Simulation summary

When the (11-20) surface of NiCu3 (P-6m2) (7.5 Å film) is calculated with DFT-LDA (remark: doubtful: it includes the strain energy of another functional's geometry), the surface energy σ is 2.77 J/m2.
When ordered Mg₀.₂Zn₀.₈Se₀.₈Te₀.₂ (Cm, No. 8) is calculated with DFT (PBEsol), the minimum optical phonon frequency ω_min at the Γ point (imaginary modes negative) is 50.68 cm⁻¹.
We ran DFT (PBEsol) on Va_Ti⁰ in Ti₂NbAl₉ (I4/mmm, No. 139) (pure-element reservoirs, 48-atom supercell) and found that its defect formation energy is 2.65 eV.
We ran r2SCAN meta-GGA on Va_Ti⁰ (site 3 of 4) in Ti₉ZnIn₂ (P4/mmm, No. 123) (pure-element reservoirs, 24-atom supercell) and found that its defect formation energy is 1.75 eV.
When Va_Mo⁰ in Sc₃MoN₄ (P2/c, No. 13) (32-atom simulation cell) is calculated with HSE06 hybrid DFT, the density of states within about 0.4 eV of the Fermi energy is 0.108 states/eV per atom.
We ran DFT (PBEsol) on a neutral V-on-Zr antisite in a sheet of Zr2VSe6 (36-atom cell, from the pure elements) and found that its defect formation energy is 1.92 eV.
When Au substituting for Ru (site 2 of 3) in La2Ru5Si4 (Fmmm) (5% Au) is calculated with r2SCAN meta-GGA, the density of states within about 0.4 eV of the Fermi energy is 0.341 states/eV per atom.
When K substituting for V in tetragonal LaVO4 (I41/amd) (1 in 6) is calculated with HSE06 hybrid DFT, the calculated HOMO-LUMO energy gap ΔE_HL is 2.442 eV, the net magnetic moment of the simulation cell (spin only) is 4 μB and the highest spin moment of any atom is 0.862 μB.
When K2FeRuO6 (R3m) is calculated with DFT (PBEsol) (remark: doubtful: the cell and its end members may not have kept one structure), the mixing energy relative to KRuO₃ and KFeO₃ in the R-3m structure is -28.46 meV per atom.
When the (10-10) surface of Mn2Ge (P63/mmc) (7.1 Å film) is calculated with HISS (remark: doubtful), the WF is 3.80 eV.
We ran PBEsol+D3(BJ) on BiSb₅SeTe₈ (Cm, No. 8) (remark: doubtful: the gap is so narrow that the bands may be inverted) and found that its hole effective mass (harmonic mean over directions) is 0.207 m₀.
We ran r²SCAN+rVV10 on V substituting for Nb (next to 2 Mo, 4 Nb and 8 Ti) in Ti5Nb5Mo2 (C2/m) (20% V) and found that its density of states within about 0.4 eV of the Fermi energy is 1.335 states/eV per atom.
We ran WC on TaAg (Pm-3m) and found that its volume is 17.3 Å³ per atom.
We ran r²SCAN+D3(BJ) on In substituting for Ta in Ba4Ta2O9 (P63/m) (1 in 4) and found that its substitution energy E_sub is 9.90 eV.
We ran HSE06 hybrid DFT on the (001) surface of BaSi2 (P4332) (15.0 Å film) (remark: doubtful: so small a gap may close between the k-points) and found that its calculated VBM–CBM gap is 0.02 eV. Measurements on bulk BaSi2 (orthorhombic, BaSi2 type, Pnma) find a band gap of 1.3 eV (300 K, indirect; one of two listed values).
When BaSrZnBi2 (Cmc21) is calculated with DFT-LDA (remark: doubtful: it includes the strain energy of another functional's geometry), the E_f is -0.76 eV/atom.
We ran DFT-LDA on a BaMg₂O₃(100) slab (Immm, No. 71) (thickness t = 8.9 Å) and found that its E_vac − E_VBM is 4.57 eV.
When a BaCaPb(100) slab (Pnma, No. 62) (thickness t = 8.8 Å) is calculated with HSE12s (remark: doubtful: the cells may differ in a second way, such as a distortion that only some of them made, so their differences needn't come from the stated change), the calculated VBM–CBM gap is 0.00 eV.
When a neutral Ga-on-Ti antisite in Ti2Ni2Ga (P4/mbm) (30-atom cell) is calculated with HSE06 hybrid DFT, the density of states within about 0.4 eV of the Fermi energy is 0.428 states/eV per atom.
When MnCo₈ (I4/mmm, No. 139) is calculated with PET-OMat-S (machine-learned potential), the volume is 11.1 Å³ per atom.
We ran DFT (PBEsol) on a RbTlS(11-20) slab (P3m1, No. 156) (thickness t = 10.7 Å) and found that its CBM depth below vacuum is 2.26 eV.
We ran MACE-MPA-0+D3(BJ) (machine-learned potential) on Cu₃VSeS₃ (R3m, No. 160) and found that its Voigt–Reuss–Hill shear modulus is 30.48 GPa, its modulus of elasticity (Hill average) is 75.94 GPa, its highest Gamma-point phonon wavenumber of the calculated cell is 413.3 cm⁻¹, its mixing energy relative to Cu₃VSe₄ and Cu₃VS₄ in the P-43m structure is -3.806 meV per atom, its Hill-averaged Poisson ratio is 0.246 and its longitudinal sound velocity v_l (polycrystalline) is 4.489 km s⁻¹.
We ran SOGGA on an alpha-B(10-11) slab (R-3m, No. 166) (thickness t = 12.0 Å) and found that its surface energy σ is 2.67 J/m2.
We ran r2SCAN meta-GGA on In_Zn (site 4 of 7) in ordered Cd₀.₁₂₅Zn₀.₈₇₅S (Pm, No. 6) (1-in-14 replacement) and found that its a-axis lattice constant is 6.743 angstrom, its lattice parameter b is 3.860 angstrom, its lattice parameter c is 12.77 angstrom, its average of the 4 shortest interatomic distances from the doping site is 2.596 angstrom and its relative change in mean atomic volume is 2.537 %.